interstitial O in amorphous In-Ga-Zn oxide (In:Ga:Zn = 10:1:1), at a site where it rests at charge 0 as a peroxide ion, with O bonded to In at 2.13 Å, In at 2.20 Å, and O bonded to In at 2.14 Å, In at 2.29 Å, In at 2.47 Å by r²SCAN (remark: a learned potential made the glass; not checked against measurements, and a related check on crystals missed; the RPA puts such levels lower in energy; one site in one model) => E_CBM - E(0/2-) 0.68 eV
substitutional N on the O site in amorphous In-Zn-O (In:Zn = 5:1), O site, d(In–O) = 2.09, 2.10, 2.16 Å in the defect-free cell by HISS (remark: a learned potential made the glass; not checked against measurements, and a related check on crystals missed; a single hole may be bound too weakly; one site in one model; may include the glass's own relaxation) => donor ionization energy (+/0) 0.01 eV, E_CBM - E(0/-) 1.04 eV, E(+/0) - E_VBM 2.80 eV, acceptor ionization energy (0/-) 1.77 eV
N on O's site in amorphous In-Ga-Zn oxide (In:Ga:Zn = 3:1:2), mean over sites by HISS (remark: a learned potential made the glass; not checked against measurements, and a related check on crystals missed) => E_CBM - E(+/-) 0.95 eV, E(+/-) - E_VBM 2.13 eV
substitutional F on the O site in amorphous In-Ga-O (In:Ga = 1:2), O site, originally CN = 3 with r(O–Ga) = 1.94, 1.97 Å and r(O–In) = 2.19 Å by DD-PBE0 (remark: a learned potential made the glass; not checked against measurements; one site in one model; includes a lasting rearrangement of the glass) => E_CBM - E(+/-) -0.52 eV
N on O's site in amorphous In-Ga-Zn oxide (In:Ga:Zn = 4:2:3), at an O site originally bonded to Zn at 1.94 Å, In at 2.12 Å, In at 2.24 Å, In at 2.28 Å by r²SCAN (remark: a learned potential made the glass; not checked against measurements, and a related check on crystals missed; a single hole may be bound too weakly; one site in one model) => donor ionization energy (+/0) 0.65 eV, E_CBM - E(0/-) 0.63 eV, E(+/0) - E_VBM 0.37 eV, acceptor ionization energy (0/-) 0.40 eV
isolated Br adatom on an unsupported hBN monolayer by dielectric-dependent range-separated hybrid r2SCAN (remark: the conduction band edge is a weakly bound state; such values missed their lab check) => donor ionization energy (+/0) 6.97 eV, E_CBM - E(0/-) 3.95 eV
O interstitial in low-density amorphous InGaZnO₄ (5.24 g/cm³), at a site where it rests at charge 0 as a peroxide ion, with O bonded to Ga at 1.87 Å, Zn at 2.11 Å, and O bonded to Ga at 1.91 Å, In at 2.54 Å by HSE06 (relaxed in HSE06) (remark: a learned potential made the glass; not checked against measurements, and a related check on crystals missed; the RPA puts such levels lower in energy; one site in one model) => E_CBM - E(0/2-) 1.21 eV
F on O's site in amorphous In-Ga oxide (In:Ga = 1:1), at an O site originally bonded to Ga at 1.90 Å, Ga at 1.92 Å, In at 2.24 Å by r²SCAN (remark: a learned potential made the glass; not checked against measurements; one site in one model; may include the glass's own relaxation; in a larger cell the conduction band may take its electrons) => E_CBM - E(+/-) -0.90 eV
substitutional F on the O site in amorphous Ga-Zn-O (Ga:Zn = 1:2), O site, d(O–Zn) = 1.95, 1.97, 2.00, 2.02 Å in the pristine structure by DD-PBE0 (remark: a learned potential made the glass; not checked against measurements; one site in one model; includes a lasting rearrangement of the glass) => E_CBM - E(+/-) -0.25 eV
an O vacancy in amorphous In-Ga-Zn oxide (In:Ga:Zn = 1:1:2), 162-atom sample no. 5 by DD-PBE0 (remark: a learned potential made the glass; not checked against measurements) => +2/0 transition level depth below the conduction band edge, from the global-minimum site of each charge state 0.59 eV
oxygen vacancy in 4:1:1 amorphous In-Ga-Zn oxide (In:Ga:Zn cation ratio), sample #6, 174 atoms by HISS (remark: a learned potential made the glass; not checked against measurements) => +2/0 transition level depth below the conduction band edge, from the global-minimum site of each charge state -0.25 eV
O interstitial in amorphous In-Ga-O (In:Ga = 2:1), at a site where it rests at charge 0 as a peroxide ion, with O bonded to Ga at 2.03 Å, In at 2.17 Å, In at 2.58 Å, and O bonded to Ga at 2.13 Å, In at 2.23 Å by DD-PBE0 (remark: a learned potential made the glass; not checked against measurements, and a related check on crystals missed; one site in one model) => E_CBM - E(0/2-) 0.79 eV, E(0/2-) - E_VBM 2.43 eV
an O vacancy holding two H in amorphous In-Ga-Zn oxide (In:Ga:Zn = 2:1:1), mean over sites by HSE06 (relaxed in HSE06) (remark: a learned potential made the glass; not checked against measurements; the RPA puts such levels lower in energy) => E_CBM - E(2+/0) -0.61 eV, position of the +2/0 charge-state transition below the conduction band bottom, once each charge state has taken any downhill hop -0.54 eV
Cl on O's site in amorphous In-Ga-Zn oxide (In:Ga:Zn = 2:2:1), at an O site originally bonded to In at 2.21 Å, In at 2.23 Å, In at 2.29 Å, In at 2.44 Å by HISS (remark: a learned potential made the glass; not checked against measurements; one site in one model) => E_CBM - E(+/-) -0.35 eV
amorphous indium gallium zinc oxide (In:Ga:Zn = 3:2:1 in atomic ratio) with interstitial hydrogen, mean over samples by HISS (remark: a learned potential made the glass; not checked against measurements) => (+1/-1) CTL below the CBM (minimum-energy site for each charge, hydridic H only at -1) -0.61 eV
substitutional N on the O site in amorphous In-Zn-O (In:Zn = 1:1), O site originally coordinated by three Zn at 1.92, 1.96 and 2.04 Å and one In at 2.21 Å by DD-PBE0 (remark: a learned potential made the glass; not checked against measurements, and a related check on crystals missed; one site in one model; includes a lasting rearrangement of the glass) => E_CBM - E(+/-) 0.40 eV, E(+/-) - E_VBM 2.20 eV
N_O in amorphous In-Ga-Zn-O (In:Ga:Zn = 1:2:1), O site originally coordinated by Ga (1.84 Å), Zn (1.92 Å) and In (2.10 Å) by DD-PBE0 (remark: a learned potential made the glass; not checked against measurements, and a related check on crystals missed; a single hole may be bound too weakly; one site in one model) => donor ionization energy (+/0) 2.13 eV, E(+/0) - E_VBM 1.75 eV
H interstitial in amorphous Ga-Zn-O (Ga:Zn = 1:1), sample #4, 162 atoms by r²SCAN (remark: a learned potential made the glass; not checked against measurements; the RPA puts such levels lower in energy) => (+1/-1) CTL below the CBM (minimum-energy site for each charge, hydridic H only at -1) -0.49 eV, +1/-1 transition level depth below the conduction band edge, from the global-minimum site of each charge state -0.49 eV
O at an interstitial site in a-Ga₂O₃, at the position where it settles into a peroxide moiety at charge 0, one O bridging Ga atoms at 1.93 and 1.96 Å, the other bridging Ga atoms at 2.03 and 2.12 Å by HSE06 (remark: a learned potential made the glass; not checked against measurements, and a related check on crystals missed; the RPA puts such levels lower in energy; one site in one model) => E_CBM - E(0/2-) 1.77 eV
O interstitial in amorphous In-Zn-O (In:Zn = 1:5), at a site where it rests at charge 0 as a peroxide ion, with O bonded to Zn at 1.99 Å, In at 2.21 Å, and O bonded to Zn at 2.03 Å, In at 2.20 Å, In at 2.47 Å by HISS (remark: a learned potential made the glass; not checked against measurements, and a related check on crystals missed; one site in one model) => E_CBM - E(0/2-) 1.13 eV, E(0/2-) - E_VBM 1.90 eV
F_O in amorphous In-Ga-Zn-O (In:Ga:Zn = 1:1:4), 4-fold O site, pre-defect distances 1.97/1.97 Å to Zn and 2.08/2.48 Å to In by DD-PBE0 (remark: a learned potential made the glass; not checked against measurements; one site in one model) => E_CBM - E(+/-) -0.53 eV
interstitial O in amorphous Ga-Zn oxide (Ga:Zn = 5:1), at a site where it rests at charge 0 as a peroxide ion, with O bonded to Ga at 1.87 Å, and O bonded to Ga at 1.87 Å, Ga at 2.11 Å by DD-PBE0 (remark: a learned potential made the glass; not checked against measurements, and a related check on crystals missed; a single hole may be bound too weakly; one site in one model; includes a lasting rearrangement of the glass) => E_CBM - E(0/-) 2.00 eV, E_CBM - E(-/2-) 2.82 eV, acceptor ionization energy (0/-) 2.95 eV, E(-/2-) - E_VBM 2.13 eV
substitutional N on the O site in amorphous Ga-Zn-O (Ga:Zn = 2:1), O site, originally CN = 3 with r(O–Ga) = 1.82, 1.84 Å and r(O–Zn) = 1.95 Å by HISS (remark: a learned potential made the glass; not checked against measurements, and a related check on crystals missed; a single hole may be bound too weakly; one site in one model) => donor ionization energy (+/0) 2.19 eV, E_CBM - E(0/-) 1.35 eV, E(+/0) - E_VBM 2.05 eV, acceptor ionization energy (0/-) 2.89 eV
O vacancy holding two H in amorphous In-Zn oxide (In:Zn = 1:2), mean value over the sites by r²SCAN (remark: a learned potential made the glass; not checked against measurements; the RPA puts such levels lower in energy) => E_CBM - E(2+/0) -0.92 eV, position of the +2/0 charge-state transition below the conduction band bottom, once each charge state has taken any downhill hop -0.90 eV